Simulation summary

Task: estimate the PET-MAD-S 1.6 (machine-learned potential) result for In$_{6}$WO$_{12}$ in R$\bar{3}$, rhombohedral (+1.5% isotropic strain within the (11$\bar{2}$0) plane).
Answer: strain energy 4.444 meV atom⁻¹ and mean biaxial stress (tension positive) 3.758 GPa

Q: What does r2SCAN meta-GGA give for Sc$_{2}$S$_{2}$Se in Immm, orthorhombic (under +4.5% shear between [001] and [100])?
A: The strain energy is 6.739 meV atom⁻¹ and the tangential stress is 2.091 GPa.

Q: What does MACE-MPA-0 (machine-learned potential) give for RbFeGaF6 in P312 (+2.4% shear strain between [0001] and [1-100])?
A: The strain energy is 0.359 meV atom⁻¹ and the tangential stress is 0.272 GPa.

Q: What does MACE-MPA-0 (machine-learned potential) give for Sc$_{3}$Mn$_{2}$IrSnGe$_{2}$ in Amm2, orthorhombic ([010] axis strained by +4.5%, remaining dimensions unchanged)?
A: The strain energy is 10.89 meV atom⁻¹ and the uniaxial stress (tension positive) is 4.321 GPa.

Task: estimate the DFT (PBEsol) result for C$_{3}$Si in Pmma, orthorhombic (+4.5% isotropic strain within the (001) plane).
Answer: strain energy 56.21 meV atom⁻¹ and mean biaxial stress (tension positive) 23.45 GPa

Task: estimate the rigid-ion Morse (force field) result for Ca$_{2}$SnO$_{4}$ (dicalcium stannate) in Pbam, orthorhombic (+2% isotropic strain within the (100) plane).
Answer: strain energy 7.888 meV atom⁻¹ and mean biaxial stress (tension positive) 4.667 GPa

Q: What does TPSS give for ZrSi$_{2}$ (zirconium disilicide) in Cmcm, orthorhombic (+2.25% [100] uniaxial strain)?
A: The strain energy is 5.009 meV atom⁻¹ and the uniaxial stress (tension positive) is 4.351 GPa.

Q: What does r2SCAN meta-GGA give for In7PAs4Sb2 in R3m (+4.5% biaxial strain in the (10-10) plane, other dimensions held)?
A: The strain energy is 42.93 meV atom⁻¹ and the mean biaxial stress (tension positive) is 4.629 GPa.